1. hexagonal GaN, sulfur–vacancy complex (SN–VN), Cs geometry, charge q = 0: PBEsol at r2SCAN's lattice (remark: the structure may be metastable in r2SCAN) average distance between the defect S atom and 3 neighboring Ga atoms 2.278 Å